With r2SCAN+rVV10, we obtain for ZnO(11-20) covered by LaCuO3(01-12) a shortest nearest-neighbour distance across the interface of 1.96 Å and an interfacial dipole of -2.10 eV.

Calculations on KSmS2(10-14) covered by TiAl3(001) with r2SCAN+rVV10 yield a shortest nearest-neighbour distance across the interface of 2.47 Å and an interfacial dipole of 1.42 eV.

With r2SCAN+rVV10, we obtain for SrGeO3(10-1) covered by Cu(111) a shortest nearest-neighbour distance across the interface of 2.09 Å and an interfacial dipole of 1.06 eV.

With r2SCAN+rVV10, we obtain for I-4 Zr3Te(100) on F-43m AlAs(100), fit 2 a shortest nearest-neighbour distance across the interface of 2.59 Å and an interfacial dipole of -2.66 eV.

Calculations on MgSc2S4(110) covered by GaP(110) with r2SCAN+rVV10 yield a shortest nearest-neighbour distance across the interface of 2.34 Å.

Calculations on K2MgH4(001) covered by PrCd(110) with r2SCAN+rVV10 yield a shortest nearest-neighbour distance across the interface of 2.34 Å and an interfacial dipole of 2.31 eV.

Calculations on I41/amd Mo2N(001) on Fm-3m CrN(100) with r2SCAN+rVV10 yield a shortest nearest-neighbour distance across the interface of 2.08 Å and an interfacial dipole of 0.367 eV.

Calculations on hexagonal ZnS(0001)A [4H polytype] covered by cubic C(111) with r2SCAN+rVV10 yield a shortest nearest-neighbour distance across the interface of 1.90 Å.